1. ordered W$_{0.5}$Mo$_{0.5}$S$_{2}$ (Cmm2), F$_{\mathrm{S}}$ center, Wyckoff position 4e at (0, 0.12, 0.33): r2SCAN+rVV10 with HSE06 band edges zero-phonon energy for electron capture at a centre of charge +1 0.82 eV, relaxation energy E$_{rel}$ (electron capture, initial charge +1) 0.26 eV, mean phonon energy ħω for electron capture at q = +1 18 meV, Huang–Rhys factor S (lower bound, electron capture, q = +1) 14.6, classical CC-diagram barrier to nonradiative electron trapping by a defect of charge +1 0.30 eV, luminescence peak if a centre of charge +1 captures an electron radiatively 0.56 eV
2. Mo$_{3}$Al$_{2}$C (P4$_{1}$32), neutral V$_{\mathrm{C}}$ center, C-rich conditions: DFT-r2SCAN defect formation energy without geometry optimisation 1.00 eV, change in total magnetization 0.0 μ_B
3. Mg2Si2AsP3 (C2), self-trapped hole: DFT-r2SCAN (remark: no self-trapped carrier was found) E$_{trap}$ 0.00 eV
4. Sr$_{4}$Ta$_{2}$O$_{9}$ (P6$_{3}$/m), Eu$_{\mathrm{Sr}}$ center, 2b position, fractional coordinates 0, 0, 0: r2SCAN with HSE06 band edges (1+/0) donor level above the valence band 3.42 eV, (1+/0) donor level below the conduction band 2.47 eV, (0/1-) acceptor level above the valence band 5.40 eV, (0/1-) acceptor level below the conduction band 0.49 eV
5. (001)-oriented BaAl$_{4}$ surface (I4/mmm), top layer Al, then 2 Al: DFT-r2SCAN workfunction 4.0 eV
6. Li(NH$_{3}$)BH$_{4}$ (Pnma), V$_{\mathrm{H}}$ center, 4c lattice site at (0.26, 0.25, 0.95) in reduced coordinates: r2SCAN+rVV10 with HSE06 band edges spectral width of the emission at room temperature (h⁺ capture, initial q = 0) 0.98 eV
7. LaYPd$_{2}$Ga$_{2}$ (P$\bar{3}$m1), neutral V$_{\mathrm{Y}}$ center, Y-rich conditions: DFT-r2SCAN formation enthalpy 3.0 eV
8. WSeS (P$\bar{6}$m2), V$_{\mathrm{S}}$ center: r2SCAN+rVV10 with HSE06 band edges unpaired electron count at charge 0 0.00, unpaired electron count at charge -1 1
9. Li$_{3}$SbO$_{4}$ (P2/c), N$_{\mathrm{O}}$ center, 4g site at (0.28, 0.4, 0.51): r2SCAN with HSE06 band edges zero-phonon energy for electron capture at a centre of charge 0 2.85 eV, relaxation energy E$_{rel}$ (electron capture, initial charge 0) 1.24 eV, mean phonon energy ħω for electron capture at q = 0 68 meV, Huang–Rhys factor S (lower bound, electron capture, q = 0) 18.2, classical CC-diagram barrier to nonradiative electron trapping by a defect of charge 0 0.52 eV, luminescence peak if a centre of charge 0 captures an electron radiatively 1.61 eV
10. As$_{2}$Se$_{3}$ (Pnma), As$_{\mathrm{i}}$ center, at the allowed chemical potentials that minimize its formation energy: r2SCAN+rVV10 with HSE06 band edges (remark: further charges may be stable; The perfect crystal gains by a distortion that a defect or a carrier set off in another calculation, so it is probably unstable at 0 K, and these numbers are for the undistorted form) midgap formation energy 0.68 eV
11. (10$\bar{1}$0)-oriented Y$_{6}$ZnGe$_{2}$S$_{14}$ surface (P3), top layer half a plane of Zn, then 2 S, from the bulk band edges: DFT-HSE06 IP 6.1 eV
12. RbCuCl3 (C2/c), (110) surface, ending in RbCl over Rb, from the bulk band edges: DFT-HSE06 IP 6.7 eV
13. BiCuO2 (P21/m), (11-2) surface, ending in BiO over CuO, from the bulk band edges: DFT-HSE06 electron affinity (EA) 3.3 eV
14. (021)-oriented BaRuO$_{4}$F surface (P$\bar{1}$), top layer O, then O, O, O and BaRuF: DFT-r2SCAN O surface-atom displacement along the outward normal, referenced to the slab center 0.08 angstrom
15. BaNdGaO$_{4}$ (P2$_{1}$2$_{1}$2$_{1}$), V$_{\mathrm{O}}$ center, crystallographic site 4a located at 0.24, 0.45, 0.3: DFT-HSE06 (remark: further charges may be stable; 4f levels left out) (2+/0) transition level above the valence band 3.31 eV, (2+/0) transition level below the conduction band 2.16 eV
16. GaAs, (Ga$_{\mathrm{As}}$–Te$_{\mathrm{As}}$) defect complex: DFT-r2SCAN lowest total energy found for defects 5.67 Å apart minus that of the nearest pair in the -1 charge state 0.15 eV
17. (100)-oriented SrPt$_{2}$Sb$_{2}$ surface (P4/nmm), top layer SrPt$_{2}$Sb$_{2}$, then SrPt$_{2}$Sb$_{2}$: DFT-r2SCAN Sr surface-atom displacement along the outward normal, referenced to the slab center -0.17 angstrom, Sb surface-atom displacement along the outward normal, referenced to the slab center 0.21 angstrom
18. Cd2(SO4)(OH)2 (C2/c), Cd vacancy: r2SCAN with HSE06 band edges (1-/2-) double acceptor level above the valence band 2.58 eV, (1-/2-) double acceptor level below the conduction band 1.99 eV
19. AgCd$_{2}$GaS$_{4}$ (I$\bar{4}$2m), V$_{\mathrm{Ag}}$ center: r2SCAN with HSE06 band edges (remark: further charges may be stable) unpaired electron count at charge 0 1, unpaired electron count at charge -1 0.00
20. (011)-oriented YCo$_{3}$P$_{2}$ surface (Pmmn), top layer CoP, then Co: DFT-r2SCAN magnetization integrated within the sphere around each topmost Co atom 1.44 μ_B
21. BaAuSF (Cmme), Sr on Au's site, in the growth that favours it most: r2SCAN with HSE06 band edges (remark: further charges may be stable) formation energy at the VBM for charge state +1 1.27 eV, formation energy at the VBM for charge state -1 5.98 eV
22. SrMgNiF6 (P-31c), neutral F vacancy, F-rich: r2SCAN+U change in total magnetization -1 μ_B
23. Sr2MnTe2F2 (P-4m2), (201) surface, ending in Sr over half a plane of F and Te, from the bulk band edges: DFT-r2SCAN IP 2.9 eV
24. (103)-oriented Sr$_{3}$V$_{2}$H$_{2}$O$_{5}$ surface (Immm), top layer H, then Sr and VO, from the bulk band edges: DFT-HSE06 electron affinity (EA) 2.0 eV